Calculated properties

According to r2SCAN meta-GGA, an O atom (bonded to 2 In and 2 Zn; 3.24 Å from the defect) at an O vacancy (charge +2; the missing O was bonded to 1 In and 3 Zn; nearest metals Zn at 2.0 Å, In at 2.2 Å, Zn at 2.4 Å, Zn at 2.7 Å and Zn at 3.3 Å) in glassy InGaZnO4 (remark: not checked against measurements; a learned potential made the glass; includes a lasting rearrangement of the glass; without the cell's charged background, about 0.2 eV higher per unit of positive charge; with the core hole its sign may differ) has an initial-state O 1s binding-energy shift (relative to its element's mean in the defect-free film) of 0.42 eV and an initial-state O 1s binding-energy shift (relative to the same atom without the defect) of 0.28 eV.